{"formula": "Si(100)-(2×1) with one Si–NH2 and one Si–H on every dimer (same-side NH2 ordering along the row)", "case": "reaction N-H* + MgCp2 → N-Mg(C5H5)* + CpH (first ligand exchange), A_cell = 1.18 nm²", "xc": "transition-state theory on HSE06-D3(BJ)//r²SCAN+rVV10", "remark": "r2SCAN+rVV10 missed its lab check on barriers", "log10(k/s⁻¹) from the adsorbed state at 100 °C": 2.4, "log10(k/s⁻¹) from the adsorbed state at 200 °C": 4.7, "log10(k/s⁻¹) from the adsorbed state at 300 °C": 6.1, "log10(k/s⁻¹) from the adsorbed state at 400 °C": 7.2}
{"formula": "hydroxylated (101) surface of α-cristobalite SiO2, 4.9 OH nm⁻², all single silanols", "case": "reaction O-SiHCl2* + NH3 → O-SiHCl(NH2)* + HCl (co-reactant's ligand exchange; following O-H* + SiHCl3 → O-SiHCl2* + HCl; the grafted Si is bonded to one O of the surface), in-plane supercell area 1.63 nm²", "xc": "transition-state theory on ωB97M-V//r²SCAN+rVV10 with a CCSD(T) cluster correction", "remark": "r2SCAN+rVV10 missed its lab check on barriers; the products lie above the transition state", "log10(k/s⁻¹) from the adsorbed state at 300 °C": 7.8, "log10(k/s⁻¹) from the adsorbed state at 400 °C": 8.4}
{"formula": "otherwise unpassivated Si(001)-(2×1) with Ge in the topmost layer", "case": "reaction Cl* + H* → HCl(g) (recombinative desorption) at the two atoms of one dimer (Ge-Cl and Ge-H), in-plane supercell area 2.36 nm²", "xc": "transition-state theory on RPBE//r²SCAN+rVV10", "remark": "r2SCAN+rVV10 missed its lab check on barriers; the products lie above the transition state", "log10 k (k in s⁻¹) at 400 °C": 2.7, "log10 k (k in s⁻¹) at 600 °C": 5.1, "log10 k (k in s⁻¹) at 800 °C": 6.6, "log10 k (k in s⁻¹) at 1000 °C": 7.7}
{"formula": "bare AlAs(110)", "case": "reaction Sb (adatom) + As (top layer) → Sb (top layer) + As (adatom) (an adatom's exchange into the top layer), in-plane supercell area 1.36 nm²", "xc": "transition-state theory on HSE06-D3(BJ)//r²SCAN+rVV10", "remark": "not checked against measurements; a lower path may exist", "log10 k (k in s⁻¹) at 400 °C": 1.9, "log10 k (k in s⁻¹) at 550 °C": 3.8, "log10 k (k in s⁻¹) at 700 °C": 5.2}
{"formula": "β-Si3N4(0001) surface with 6.0 OH groups and 6.0 NH groups per nm²", "case": "etch step (*N)2SiF2 + HF(g) + NH3(g) → (*N)SiF3 + *NH + NH3(g) (HF breaking the Si-N back bond, with NH3 as the proton's relay; once the site has reacted with 1 HF; the site also has a dative bond to *NH2), A_cell = 1.50 nm²", "xc": "transition-state theory on rev-vdW-DF2//r²SCAN+rVV10", "remark": "r2SCAN+rVV10 missed its lab check on barriers; a higher saddle may lie on the way; a lower adsorbed state, with the proton already passed, may exist; a lower path may exist; a proton is already shared or passed in the adsorbed state; the saddle covers only a later part of the step; the surface is metastable, as it has a lower form", "log10(k/s⁻¹) for barrier crossing from the adsorbed state at 25 °C": -16.3, "log10(k/s⁻¹) for barrier crossing from the adsorbed state at 250 °C": -3.9, "log10(k/s⁻¹) for barrier crossing from the adsorbed state at 600 °C": 2.8}
{"formula": "hydroxylated HfO2 (monoclinic) (-111), 2.3 terminal + 2.3 bridging OH/nm^2", "case": "reaction (O)2Hf(NMe2)2* + H2O → (O)2Hf(NMe2)(OH)* + HNMe2 (co-reactant's ligand exchange; following O-H* + Hf(NMe2)4 → O-Hf(NMe2)3* + HNMe2 and then O-H* + O-Hf(NMe2)3* → (O)2Hf(NMe2)2* + HNMe2; the grafted Hf is bonded to four O of the surface), in-plane supercell area 1.31 nm²", "xc": "transition-state theory on ωB97M-V//r²SCAN+rVV10", "remark": "r2SCAN+rVV10 missed its lab check on barriers; the barrier may be largely the molecule's release from another site; the products lie above the transition state", "log10(k/s⁻¹) from the adsorbed state at 100 °C": 1.4, "log10(k/s⁻¹) from the adsorbed state at 200 °C": 3.9, "log10(k/s⁻¹) from the adsorbed state at 300 °C": 5.4, "log10(k/s⁻¹) from the adsorbed state at 400 °C": 6.6}
{"formula": "otherwise clean Ge (001)-2×1 surface with +1.5% in-plane lattice strain", "case": "reaction SiH2* → SiH* + H* (decomposition of an adsorbed fragment; the group's H moves to a surface Ge atom that is bonded to its site) bridging neighbouring atoms of two dimers in one row (Ge and Ge), in-plane supercell area 2.64 nm²", "xc": "transition-state theory on RPBE//r²SCAN+rVV10", "remark": "r2SCAN+rVV10 missed its lab check on barriers; a state with two lone dangling bonds may have a lower, spin-polarized form", "log10 k (k in s⁻¹) at 300 °C": 6.1, "log10 k (k in s⁻¹) at 400 °C": 7.1, "log10 k (k in s⁻¹) at 500 °C": 7.9}
{"formula": "hydroxylated α-Al2O3(0001) with 15.3 bridging OH/nm²", "case": "reaction O-H* + O-MoCl4* → (O)2MoCl3* + HCl (later ligand exchange; following O-H* + MoCl5 → O-MoCl4* + HCl; the grafted Mo is bonded to one O of the surface), in-plane supercell area 1.37 nm²", "xc": "transition-state theory on HSE06-D3(BJ)//r²SCAN+rVV10", "remark": "r2SCAN+rVV10 missed its lab check on barriers", "log10 k (k in s⁻¹) at 100 °C": -2.2, "log10 k (k in s⁻¹) at 200 °C": 0.7, "log10 k (k in s⁻¹) at 300 °C": 2.7, "log10 k (k in s⁻¹) at 400 °C": 4.0}